| crystal | space group | method | result |
|---|---|---|---|
| monoclinic TlCuAsO4 | No. 15 | r2SCAN+U | principal EFG component V_zz at the As site 7.21 ×10²¹ V/m²; EFG asymmetry parameter η at the As site 0.97; magnitude of e²qQ/h at the As site 54.2 MHz; maximum arsenic nuclear quadrupole resonance (NQR) frequency 31.1 MHz |
| tetragonal Mg3RhAu2 | No. 123 | r2SCAN | principal EFG component V_zz at the Rh site 3.52 ×10²¹ V/m²; EFG asymmetry parameter η at the Rh site 0.00 |
| monoclinic ScTi2Te4 | No. 12 | r2SCAN+rVV10 | principal EFG component V_zz at the Sc site -2.01 ×10²¹ V/m²; EFG asymmetry parameter η at the Sc site 0.43; magnitude of e²qQ/h at the Sc site 10.7 MHz; maximum scandium nuclear quadrupole resonance (NQR) frequency 2.25 MHz; principal EFG component V_zz at the Ti site -1.96 ×10²¹ V/m²; EFG asymmetry parameter η at the Ti site 0.74 |
| NaYW2O8 | I-4 | r2SCAN | principal EFG component V_zz at the Na site -0.33 ×10²¹ V/m²; EFG asymmetry parameter η at the Na site 0.00; magnitude of e²qQ/h at the Na site 0.840 MHz; maximum sodium nuclear quadrupole resonance (NQR) frequency 0.420 MHz; principal EFG component V_zz at the Y site -3.57 ×10²¹ V/m²; EFG asymmetry parameter η at the Y site 0.00 |
| Bi2TiO5 | Cmcm | r2SCAN | principal EFG component V_zz at the Bi site -19.6 ×10²¹ V/m²; EFG asymmetry parameter η at the Bi site 0.56; magnitude of e²qQ/h at the Bi site 200 MHz; maximum bismuth nuclear quadrupole resonance (NQR) frequency 32.5 MHz; principal EFG component V_zz at the Ti site -2.99 ×10²¹ V/m²; EFG asymmetry parameter η at the Ti site 0.01 |
| monoclinic Sr5As2P6 | No. 12 | r2SCAN+rVV10 | principal EFG component V_zz at the As site 30.4 ×10²¹ V/m²; EFG asymmetry parameter η at the As site 0.03; magnitude of e²qQ/h at the As site 229 MHz; maximum arsenic nuclear quadrupole resonance (NQR) frequency 114 MHz |
| monoclinic TeAt3 | No. 12 | r2SCAN+rVV10 | principal EFG component V_zz at the Te site -29.5 ×10²¹ V/m²; EFG asymmetry parameter η at the Te site 0.62 |
| monoclinic Y2RhBi | No. 11 | r2SCAN+rVV10 | principal EFG component V_zz at the Rh site 12.5 ×10²¹ V/m²; EFG asymmetry parameter η at the Rh site 0.50; principal EFG component V_zz at the Bi site -8.16 ×10²¹ V/m²; EFG asymmetry parameter η at the Bi site 0.39; magnitude of e²qQ/h at the Bi site 83.2 MHz; maximum bismuth nuclear quadrupole resonance (NQR) frequency 13.7 MHz |
| tetragonal Mg2Pd6B | No. 123 | r2SCAN | principal EFG component V_zz at the Mg site -0.06 ×10²¹ V/m²; EFG asymmetry parameter η at the Mg site 0.00; magnitude of e²qQ/h at the Mg site 0.265 MHz; maximum magnesium nuclear quadrupole resonance (NQR) frequency 0.080 MHz; principal EFG component V_zz at the B site -0.32 ×10²¹ V/m²; EFG asymmetry parameter η at the B site 0.00 |
| tetragonal Mn2Ni9Ge | No. 123 | r2SCAN | principal EFG component V_zz at the Mn site 0.23 ×10²¹ V/m²; EFG asymmetry parameter η at the Mn site 0.00; magnitude of e²qQ/h at the Mn site 1.83 MHz; maximum manganese nuclear quadrupole resonance (NQR) frequency 0.549 MHz |
| Tl2CdSiS4 | I-42m | r2SCAN+rVV10 | principal EFG component V_zz at the Tl site -9.35 ×10²¹ V/m²; EFG asymmetry parameter η at the Tl site 0.53; principal EFG component V_zz at the Cd site -9.02 ×10²¹ V/m²; EFG asymmetry parameter η at the Cd site 0.00; principal EFG component V_zz at the Si site -0.39 ×10²¹ V/m²; EFG asymmetry parameter η at the Si site 0.00 |
| rhombohedral C33H33Fe3MoO3P3 | No. 146 | r2SCAN+rVV10 | principal EFG component V_zz at the Mo site -1.16 ×10²¹ V/m²; EFG asymmetry parameter η at the Mo site 0.00; magnitude of e²qQ/h at the Mo site 0.619 MHz; maximum molybdenum nuclear quadrupole resonance (NQR) frequency 0.186 MHz; principal EFG component V_zz at the Fe site 11.4 ×10²¹ V/m²; EFG asymmetry parameter η at the Fe site 0.10 |